Simulation summary

According to rev-vdW-DF2//r2SCAN+rVV10, the reaction Sc* + 3 F* + 3 H2O(g) → Sc vacancy + Sc(OH)3(g) + 3 HF(g) at a top Sc atom (originally bonded to 5 F) on ScF₃(100), fivefold site (in-plane supercell area: 1.62 nm2) (remark: r2SCAN+rVV10 missed its lab check on which materials etch; includes a rearrangement of the surface; the vacancy's form may be peculiar to r2SCAN+rVV10) has an overall reaction energy per atom removed of 6.89 eV.

At the ωB97M-V//r2SCAN+rVV10 level, the reaction Zr* + 4 F* + 4 H2(g) → Zr vacancy + ZrH4(g) + 4 HF(g) at a top Zr atom (originally bonded to 6 F) on non-crystalline ZrF₄ (in-plane supercell area: 1.39 nm2) (remark: r2SCAN+rVV10 missed its lab check on which materials etch; one site of one small amorphous model) shows an overall reaction energy per atom removed of 12.15 eV.

According to ωB97M-V//r2SCAN+rVV10, the reaction Al* + 3 F* + TMEDA(g) → Al vacancy + AlF3(TMEDA)(g) (TMEDA = tetramethylethylenediamine) at a top Al atom (originally bonded to 5 F) on amorphous AlF3 (1.39 nm² cell) (remark: not checked against measurements; one site of one small amorphous model) has an overall reaction energy per atom removed of 1.96 eV.

According to RPBE//r2SCAN+rVV10, the reaction Ni* + 2 F* + CH3OH(g) → Ni vacancy + NiF(OCH3)(g) + HF(g) at a top Ni atom (originally bonded to 5 F) on NiF₂(110) slab (in-plane supercell area: 1.20 nm2) (remark: r2SCAN+rVV10 missed its lab check on which materials etch) has an overall reaction energy per atom removed of 2.64 eV.

According to ωB97M-V//r2SCAN+rVV10, the etch reaction SrF2(s) + HCOOH(g) → SrF(HCOO)(g) + HF(g) of SrF₂ bulk phase (Fm-3m) (remark: only r2SCAN+rVV10 has a lab check's verdict) has an overall reaction energy per atom removed of 4.19 eV.

According to ωB97M-V//r2SCAN+rVV10, the reaction Hf* + 4 F* + 3 Si(CH3)3(OCH3)(g) → Hf vacancy + HfF(OCH3)3(g) + 3 SiF(CH3)3(g) at a top Hf atom (originally bonded to 6 F; already out on the surface, 6.3 Å from its lattice site) on fluorinated monoclinic HfO2(-111), with 18.3 F per nm² (in a rebuilt form of the surface, 1.31 nm² cell) (remark: r2SCAN+rVV10 missed its lab check on which materials etch; the surface has many rebuilt forms, and lower ones may exist; the surface is metastable, as it has a lower form) has an overall reaction energy per atom removed of 2.28 eV.